Compound & Space group & System & Theory & Remark & Specific surface energy [J/m²] \\
\hline
CrGe & No. 191 & (101̄0) surface plane, 18.6 Å slab & HISS & doubtful: it includes the strain energy of another functional's geometry & 1.8 \\
VFe2Pt2 & C2/m & (001) surface, 8.5 Å film & SevenNet-l3i5 (machine-learned potential) & - & 2.2 \\
Ti3Sb & Pm-3m & (111) surface, 7.1 Å film & DFT-LDA & doubtful: it includes the strain energy of another functional's geometry & 1.6 \\
MgBe2Te3 & Cc & (010) surface, 12.6 Å film & PET-OMat-S+D3(BJ) (machine-learned potential) & - & 0.6 \\
La₂AgP₂O & No. 12 & (110) surface plane, 4.0 Å slab & r²SCAN+D3(BJ) & - & 1.0 \\
Sr2P2O7 & C2/m & (110) surface, 17.0 Å film & vdW-DF-C09 & doubtful: it includes the strain energy of another functional's geometry & 0.7 \\
Ti₂ZnSn & No. 139 & (100) surface plane, 6.0 Å slab & r2SCAN meta-GGA & - & 1.5 \\
V₆Au & No. 148 & (101̄0) surface plane, 9.7 Å slab & DFT (PBEsol) & - & 2.6 \\
La₃BiSe₂ & No. 164 & (101̄0) surface plane, 3.8 Å slab & r²SCAN+D3(BJ)-ATM & - & 1.0 \\
Co₅CuGa₄ & No. 123 & (110) surface plane, 8.0 Å slab & BEEF-vdW & doubtful: it includes the strain energy of another functional's geometry & 1.5 \\
SrCu2Se2 & P-3m1 & (11-20) surface, 10.3 Å film & rev-vdW-DF2 & doubtful: it includes the strain energy of another functional's geometry & 0.5 \\
Mo₂Ni & No. 140 & (101) surface plane, 9.2 Å slab & r2SCAN meta-GGA & - & 2.9 \\
Ir₃Rh & No. 194 & (0001) surface plane, 11.0 Å slab & r2SCAN meta-GGA & - & 2.5 \\
RuIr3 & Pm-3m & (111) surface, 8.8 Å film & DFT (PBEsol) & - & 2.7 \\
NaC & No. 71 & (010) surface plane, 10.8 Å slab & r2SCAN meta-GGA & - & 0.6 \\
Co5Pt4 & I4/mmm & (100) surface, 7.8 Å film & r2SCAN meta-GGA & - & 2.2 \\
Nb₂W₃Mo₆ & No. 12 & (110) surface plane, 8.8 Å slab & rMS-RPBEl & doubtful: it includes the strain energy of another functional's geometry & 3.1 \\
ordered LiTe₀.₅S₁.₅ & No. 14 & (001) surface plane, 11.5 Å slab & rMS-RPBEl & doubtful: it includes the strain energy of another functional's geometry & 0.1 \\
MgBe₂S₃ & No. 9 & (010) surface plane, 16.4 Å slab & LAK & doubtful: it includes the strain energy of another functional's geometry & 0.7 \\
Cs2RbAsF6 & Fm-3m & (110) surface, 10.0 Å film & HISS+SOC & doubtful: it includes the strain energy of another functional's geometry & 0.2 \\
Y₃Cu₄Zn₂ & No. 12 & (010) surface plane, 4.3 Å slab & DFT (PBEsol) & - & 1.3 \\
YTaN₂O & No. 26 & (010) surface plane, 6.1 Å slab & vdW-DF3-opt2 & doubtful: it includes the strain energy of another functional's geometry & 0.9 \\
InAl2Sb3 & Imm2 & (010) surface, 6.7 Å film & DFT (PBEsol) & - & 0.6 \\
Zr5C2N3 & I4/mmm & (110) surface, 6.9 Å film & DFT (PBEsol) & - & 1.7 \\
CsNa2F3 & Immm & (010) surface, 11.4 Å film & SevenNet-l3i5 (machine-learned potential) & - & 0.3 \\
monazite-type SrSeO₄ & - & (001) surface plane, 3.5 Å slab & HSE12s & doubtful: it includes the strain energy of another functional's geometry & 0.4 \\
TiNi₃Zn₂ & No. 123 & (110) surface plane, 7.7 Å slab & MACE-MPA-0 (machine-learned potential) & - & 1.6 \\
Sc₂GaSn₃ & No. 141 & (101) surface plane, 8.2 Å slab & HSE06 hybrid DFT & doubtful: it includes the strain energy of another functional's geometry & 1.1 \\
Ta₂WMo₈ & No. 12 & (100) surface plane, 15.5 Å slab & EAM (force field) & - & 2.6 \\
BaAgSeF & No. 129 & (100) surface plane, 4.3 Å slab & DFT (PBEsol) & - & 0.6 \\
La₂GaTe & No. 166 & (112̄0) surface plane, 6.5 Å slab & r²SCAN+SOC & doubtful: it includes the strain energy of another functional's geometry & 0.9 \\
TiNbMo2N4 & P-6m2 & (11-20) surface, 7.1 Å film & DFT (PBEsol) & - & 2.9 \\